According to DFT-PBE, In2GaSc3N6 (P31m) has a volume of 14.4 Å^3/atom.

According to DFT-PBE, the (10-10) surface plane of TaNb2C3 (P-3m1, #164) (d_slab = 11.0 Å) has a density of states within about 0.2 eV of the Fermi energy of 0.386 states/eV per atom.